Computed values

PdPtNi2 [P2/m], on the lattice of CoPtNi2 by GGA-PBE => mean distance to the closest neighbouring atom 2.579 Å, avg. NN distance at the Pd site (12 neighbors) 2.592 Å
NiAs-type MoN, +6.75% shear strain between [1-100] and [11-20] by GGA-PBEsol => mean distance to the closest neighbouring atom 2.148 Å, shortest N–neighbor distance in the first coordination shell 2.148 Å, longest N bond length in the first coordination shell 2.166 Å
hexagonal Sc$_2$AgGeN$_4$ [No. 187], +2.25% shear strain between [0001] and [11-20] by GGA-PBEsol => mean distance to the closest neighbouring atom 2.031 Å, shortest Ag–neighbor distance in the first coordination shell 2.073 Å, longest Ag bond length in the first coordination shell 2.074 Å
Hg4Te3Se [P-43m], +1.6% uniaxial strain along [110], other dimensions held by DFT-LDA => mean distance to the closest neighbouring atom 2.728 Å, shortest Se–neighbor distance in the first coordination shell 2.685 Å, longest Se bond length in the first coordination shell 2.687 Å